Computed values

Formula  System  Theory  Remark  Result
pair of neutral Co and I atoms in vacuum  lowest potential curve found, separated-atom asymptote set to zero  scalar-relativistic r2SCAN  not checked against measurements  interaction potential at an internuclear distance of 0.3 Å 8836.4 eV; interaction potential at an internuclear distance of 0.35 Å 5956.2 eV; interaction potential at an internuclear distance of 0.4 Å 4173.1 eV; interaction potential at an internuclear distance of 0.45 Å 2987.9 eV; interaction potential at an internuclear distance of 0.5 Å 2132.5 eV; interaction potential at an internuclear distance of 0.6 Å 1143.4 eV
pair of neutral Cl and Os atoms in vacuum  lowest potential curve found, separated-atom asymptote set to zero  scalar-relativistic PBE0  not checked against measurements  interaction potential at an internuclear distance of 0.3 Å 7517.3 eV; interaction potential at an internuclear distance of 0.35 Å 5033.0 eV; interaction potential at an internuclear distance of 0.4 Å 3480.5 eV; interaction potential at an internuclear distance of 0.45 Å 2452.3 eV; interaction potential at an internuclear distance of 0.5 Å 1763.1 eV; interaction potential at an internuclear distance of 0.6 Å 974.1 eV
pair of neutral Sc and Rb atoms in vacuum  lowest potential curve found, separated-atom asymptote set to zero  scalar-relativistic LDA  not checked against measurements  interaction potential at an internuclear distance of 0.6 Å 784.6 eV; interaction potential at an internuclear distance of 0.7 Å 489.3 eV; interaction potential at an internuclear distance of 0.8 Å 313.6 eV; interaction potential at an internuclear distance of 0.9 Å 202.8 eV; interaction potential at an internuclear distance of 1 Å 133.1 eV; interaction potential at an internuclear distance of 1.1 Å 89.86 eV
pair of neutral C and S atoms in vacuum  lowest potential curve found, separated-atom asymptote set to zero  scalar-relativistic ωB97M-V  not checked against measurements  interaction potential at an internuclear distance of 0.07 Å 12351.1 eV; interaction potential at an internuclear distance of 0.1 Å 7318.8 eV; interaction potential at an internuclear distance of 0.125 Å 5148.4 eV; interaction potential at an internuclear distance of 0.2 Å 2318.3 eV; interaction potential at an internuclear distance of 0.25 Å 1510.5 eV; interaction potential at an internuclear distance of 0.3 Å 1017.1 eV
an isolated pair of neutral V and Cd atoms  lowest electronic state found, relative to the separate atoms  scalar-relativistic LDA  not checked against measurements  interaction potential at an internuclear distance of 2 Å 1.509 eV; interaction potential at an internuclear distance of 2.2 Å 0.124 eV; interaction potential at an internuclear distance of 2.4 Å -0.460 eV; interaction potential at an internuclear distance of 2.6 Å -0.698 eV
an isolated pair of neutral B and Nb atoms  lowest electronic state found, relative to the separate atoms  scalar-relativistic Hartree-Fock  not checked against measurements  interaction potential at an internuclear distance of 0.9 Å 60.55 eV; interaction potential at an internuclear distance of 1 Å 37.11 eV; interaction potential at an internuclear distance of 1.1 Å 22.61 eV; interaction potential at an internuclear distance of 1.2 Å 13.75 eV; interaction potential at an internuclear distance of 1.3 Å 8.385 eV; interaction potential at an internuclear distance of 1.4 Å 5.062 eV
pair of neutral P and Ag atoms in vacuum  lowest potential curve found, separated-atom asymptote set to zero  scalar-relativistic CCSD(T)  not checked against measurements  interaction potential at an internuclear distance of 2 Å -0.812 eV; interaction potential at an internuclear distance of 2.2 Å -1.441 eV
an isolated pair of neutral Sb and Cs atoms  lowest electronic state found, relative to the separate atoms  scalar-relativistic ωB97M-V  not checked against measurements  interaction potential at an internuclear distance of 0.35 Å 10021.5 eV; interaction potential at an internuclear distance of 0.4 Å 7024.9 eV; interaction potential at an internuclear distance of 0.45 Å 5045.7 eV; interaction potential at an internuclear distance of 0.5 Å 3723.4 eV; interaction potential at an internuclear distance of 0.6 Å 2078.8 eV; interaction potential at an internuclear distance of 0.7 Å 1242.8 eV